DFT results

LaCa3Si8 (P-4m2) by revTPSS → electronic density of states near the Fermi level (within about 0.4 eV) 0.306 states/eV per atom
VCaS3 (P4mm), FM state by DFT-LDA → calculated band gap 0.00 eV